Simulation summary

compound, space group, theory, remark, enthalpy of formation [eV/atom]
Hg₄CdS₂Se₃, "Imm2, no. 44", DFT-r2SCAN, -, -0.32
V₃C, "Cmcm, no. 63", PET-OMat-S (machine-learned potential), -, -0.35
Pt₂Cu₃Ti₅, "P3m1, no. 156", mBEEF, doubtful: it includes the strain energy of another functional's geometry, -0.14
PdSr₃Ba, "I4mm, no. 107", DFT-PBEsol, -, -0.27
Hg₂CdMgS₄, "Pmm2, no. 25", PET-OMAD-S (machine-learned potential), -, -0.60
ZrHfN₂O, "I4mm, no. 107", SevenNet-0+D3(BJ) (machine-learned potential), -, -2.12
RhKSe₂, "R3̄m, no. 166", DFT-PBEsol, -, -0.73
VBaAsO₆, "P312, no. 149", DFT-PBEsol, -, -2.15